Within PET-OMat-S (machine-learned potential), the (101) Mn3B2 surface (space group P4/mbm, no. 127) (t_film = 6.4 Å) is found to have a surface energy of 3.10 J/m². the (100) CaRhSb2 surface (space group P4/nmm, no. 129) (t_film = 8.6 Å) was studied in GGA-PBEsol, where its surface energy equals 0.73 J/m². Within vdW-DF-cx, the (100) Pd3Ni surface (space group I4/mmm, no. 139) (t_film = 3.8 Å) (remark: doubtful: it includes the strain energy of another functional's geometry) is found to have a surface energy of 2.17 J/m². Within PET-OMat-S (machine-learned potential), the (100) ZrCuGeAs surface (space group P4/nmm, no. 129) (t_film = 7.4 Å) is found to have a surface energy of 1.35 J/m². The (100) surface of VRh2 (space group Pnma) (10.3 Å film) was studied in PET-OMat-S (machine-learned potential), where its surface energy equals 2.45 J/m². Within BEEF-vdW, the (100) Ir8Cu surface (space group I4/mmm, no. 139) (t_film = 12.1 Å) (remark: doubtful: it includes the strain energy of another functional's geometry) is found to have a surface energy of 2.86 J/m². Within GGA-PBEsol, the (100) Cs2AuMnBr6 surface (space group I4/mmm, no. 139) (t_film = 11.6 Å) is found to have a surface energy of 0.12 J/m². the (001) low-temperature orthorhombic NaCN surface (space group Pmmn, no. 59) (t_film = 4.9 Å) was studied in r²SCAN, where its surface energy equals 0.47 J/m². Within r2SCAN+D3(BJ)-ATM, the (001) surface of PdIn (space group P213) (7.8 Å film) is found to have a surface energy of 1.16 J/m². Within EAM (force field), the (11-20) surface of FePd3 (space group R-3m) (8.2 Å film) is found to have a surface energy of 1.79 J/m². the (110) YTi2Co3 surface (space group P4/mmm, no. 123) (t_film = 10.5 Å) was studied in optB86b-vdW (remark: doubtful: it includes the strain energy of another functional's geometry), where its surface energy equals 1.77 J/m². Within SevenNet-0 (machine-learned potential), the (10-10) ZrNiAuAl surface (space group P-3m1, no. 164) (t_film = 14.7 Å) is found to have a surface energy of 1.59 J/m².